Computed values

[MACE-MPA-0 (machine-learned potential)] ScLuSe3 (R-3c): ΔEf = -1.50 eV atom⁻¹